Calculated properties

compound; symmetry; case; theory; result; observed
Fe3Al; R-3m, no. 166; -; DFT-r2SCAN; net magnetic moment μ 1.81 μB/atom; Fe3Al (Fm-3m): saturation moment per atom = 1.3 μB
ordered ZnTe0.5S0.5; I-42d, no. 122; Al substituting for Zn (AlZn); the study of a defect (r2SCAN, against HSE06's band edges); defect formation energy for a midgap Fermi level, minimized over the allowed atomic chemical potentials 0.25 eV; -
Gd4SiS3; I4/mmm, no. 139; (100) facet; RPBE; energy of hydrogen adsorption with the revised Perdew–Burke–Ernzerhof (RPBE) functional 0.05 eV; -
ordered NiGe0.75Si0.25; P2_1/m, no. 11; (001) facet; DFT-r2SCAN; molecular H2O adsorption energy (DFT, r2SCAN) -0.52 eV; -
Ag2BeSnS4; I-4, no. 82; -; r2SCAN+rVV10; calculated lowest direct bandgap 1.40 eV; -
Sr6CdZr(BO3)6; R-3, no. 148; -; DFT-r2SCAN; heat of formation -2.99 eV per atom; -
K2Hg3Ge2Se8; Aea2, no. 41; (102) facet; r2SCAN+rVV10; surface energy σ 0.38 J m-2; -
YMnSi; Pnma, no. 62; -; DFT-r2SCAN; heat of formation -0.66 eV per atom; -